DFT results

r2SCAN+rVV10 predicts that iridium at the platinum position (IrPt) (site 2 of 4) in Pt$_9$NbSc$_2$ (P4/mmm) (1 in 18) has a substitution energy of 0.78 eV.

AM05 predicts that cadmium at the silicon position (CdSi) in B20 cobalt monosilicide (P2$_1$3) (1 in 16) (remark: doubtful: it includes the strain energy of another functional's geometry) has a substitution energy of 3.48 eV.

DFT (PBEsol) predicts that VGeO4 (I41md) has a formation energy of -2.09 eV/atom.

rVV10 predicts that a two-dimensional crystal of BiTeSe$_4$ (P$\bar{1}$) (1 layer) has an average nearest-neighbor distance of 2.862 Å, a thickness between the outermost atoms of 3.506 Å, a unit cell dimension a of 4.002 Å and a lattice parameter b of 6.934 Å.

DFT (PBEsol) predicts that a neutral interstitial hydrogen atom ($\mathrm{H_{i}}$) in CuAu$_4$ (C2/m) (30-atom cell) has a DOS within ~0.4 eV of E$_F$ of 0.277 states/eV per atom.

PBEsol+SOC gives the Co$_2$Mo(001) surface (Cmcm) (4.1 Å film) a net spin moment of 0.21 μB per atom.

DFT (PBEsol) predicts that the Ga$_2$Ge$_2$O$_7$(010) surface (C2/m) (12.8 Å film) has a CBM depth below vacuum of 5.31 eV.

DFT (PBEsol) predicts that the InPt$_2$Hf$_2$Sb(110) surface (I$\bar{4}$2d) (8.9 Å film) has a vacuum work function of 4.27 eV.

r2SCAN meta-GGA predicts that PtRh (I4$_1$/amd) has a DOS within ~0.4 eV of E$_F$ of 1.540 states/eV per atom.

r2SCAN+SOC predicts that the GaInYN$_3$(001) surface (P2$_1$) (10.6 Å film) has an ionisation energy of 3.79 eV.

DFT-LDA gives the CoNbB$_2$(010) surface (Pnma) (4.7 Å film) a vacuum work function of 4.65 eV.

N12 gives Zn$_2$Mg$_2$CdO$_5$ (C2) a directional harmonic mean hole mass ⟨1/m$_h$*⟩⁻¹ of 0.961 m_e, an optical transition energy (median) of 7.786 eV and an E$_{mix}$ (ref. CdZn$_4$O$_5$ and CdMg$_4$O$_5$, both I$\bar{4}$) of -5.177 meV per atom.

HSE06 hybrid DFT gives a (101)-oriented surface of Sr$_3$Al$_2$O$_6$ (tristrontium aluminate) (I4/mmm) (3.7 Å film) an ionisation energy of 5.81 eV.

DFT-LDA predicts that a neutral titanium monovacancy (VTi) in Ni$_9$TiSb$_2$ (P4/mmm) (48-atom cell, from the pure elements) (remark: doubtful: it includes the strain energy of another functional's geometry) has a defect formation enthalpy ΔH$_f$ of 3.93 eV.

r2SCAN meta-GGA predicts that the CuRh$_6$Mg$_5$(001) surface (Immm) (6.5 Å film) has a vacuum work function of 4.43 eV.

r2SCAN meta-GGA predicts that a neutral nickel-on-yttrium antisite defect (NiY) in YNiO$_3$ (yttrium nickelate) (R$\bar{3}$c) (40-atom cell) has a DOS within ~0.4 eV of E$_F$ of 0.221 states/eV per atom and a maximum local spin moment of 1.732 Bohr magnetons.

Experiment gives Al3Co (phase not stated) a formation enthalpy of -36.4 kcal/mol (298 K). DFT-LDA predicts that Al$_3$Co (P6$_3$/mmc) (remark: doubtful: it includes the strain energy of another functional's geometry) has a formation energy of -0.42 eV/atom.

HSE06 hybrid DFT predicts that a neutral titanium monovacancy ($\mathrm{v_{Ti}}$) (15-fold site) in VTi$_{10}$Sb$_5$ (C2) (32-atom cell) has a DOS within ~0.4 eV of E$_F$ of 0.660 states/eV per atom.

r2SCAN meta-GGA predicts that MgCu2SiS2Se2 (Fmm2) has a mean atomic volume of 20.1 Å³/atom.

r2SCAN+SOC predicts that the In$_3$CuRh$_2$La$_3$(10$\bar{1}$0) surface (P$\bar{6}$2m) (19.5 Å film) has a DOS within ~0.2 eV of E$_F$ of 0.604 states/eV per atom.

r2SCAN meta-GGA predicts that the NiIrGe$_2$(110) surface (Pmc2$_1$) (9.1 Å film) has a DOS within ~0.2 eV of E$_F$ of 0.450 states/eV per atom.

DFT (PBEsol) predicts that TiTa6W5 (Immm) has a DOS within ~0.4 eV of E$_F$ of 0.901 states/eV per atom.

PET-OMat-S (machine-learned potential) gives a neutral interstitial boron atom ($\mathrm{B_{i}}$) in CrTa$_3$ (P4/mmm) (32-atom cell, Cr-rich) a defect formation enthalpy ΔH$_f$ of -0.11 eV.

r2SCAN meta-GGA predicts that KAuS3 (C2/c) has a CBM effective mass of 0.81 m_e.

HSE06 hybrid DFT predicts that Zr2RhCo (Cmcm) has a formation energy of -0.52 eV/atom.

mTASK predicts that a sheet of WMoS3Se (Pmc21) (2 layers) (remark: doubtful) has an ionisation energy of 5.77 eV.

DFT (PBEsol) predicts that a neutral nickel-on-platinum antisite defect (NiPt) in Ni$_2$PtCo (I$\bar{4}$m2) (32-atom cell, from the pure elements) has a defect formation enthalpy ΔH$_f$ of 0.40 eV.

DFT (PBEsol) predicts that YScO$_3$ (yttrium orthoscandate) (Pnma) has a formation energy of -3.64 eV/atom.

MACE-MPA-0+D3(BJ) (machine-learned potential) predicts that aluminum at the gallium position (AlGa) (site 3 of 4) in Ga$_4$In$_4$P$_3$As$_5$ (P3m1) (1 in 12) has a substitution energy of -0.25 eV.

AK13 predicts that α-CuP$_2$O$_4$H$_4$ has a maximum local spin moment of 0.710 Bohr magnetons.

r2SCAN+D3(BJ) predicts that Hf$_2$PSe$_2$ (R$\bar{3}$m) has a DOS within ~0.4 eV of E$_F$ of 0.278 states/eV per atom.

r2SCAN meta-GGA gives a neutral hydrogen monovacancy (VH) (10-fold site) in LuCaNaH$_6$ (P$\bar{6}$) (27-atom cell) a total magnetic moment per cell of 1 Bohr magnetons and a maximum local spin moment of 0.059 Bohr magnetons.